Calculated properties

crystal; functional; W-I bond length in the transition state (breaking bond) [Å]; magnitude of the TS imaginary frequency with the slab atoms held fixed [cm⁻¹]; net atomic Bader charges summed over the adsorbate in the transition state [e]; change in forward activation energy on including zero-point energy [eV]
splitting of chemisorbed WI3 into adsorbed WI2 and an iodine adatom on Si-terminated WSi2(112) with the tetragonal structure; rev-vdW-DF2; 3.46; 27; -0.85; 0.00
the reaction WI3* → WI2* + I* on W(110); rev-vdW-DF2; 3.67; 37; -0.87; 0.00